Calculated properties

rev-vdW-DF2 run on α-cristobalite SiO2(101) with 4.9 single silanols per nm², band of the rock of CH3 bonded to O (6 modes per cell) at the reacting site before the step O-Hf(OMe)3* + H2S → O-Hf(OMe)2(SH)* + MeOH (earlier: Hf(OMe)4 monomer binds at O-H and loses OMe as MeOH), 1.6 nm² cell (remark: such values missed their lab check in r2SCAN+rVV10) finished: mean harmonic wavenumber weighted by IR intensity = 1142 1/cm